First-principles data

## gas-phase reaction GaMe2(StBu) → GaMe2(SH) + Me2C=CH2
PBE0-D3(BJ) results
magnitude of the transition state's imaginary frequency: 852 cm-1
C-H distance in the transition state (breaking bond): 1.216 Å
S-C distance in the transition state (breaking bond): 2.852 Å
S-H distance in the transition state (forming bond): 1.896 Å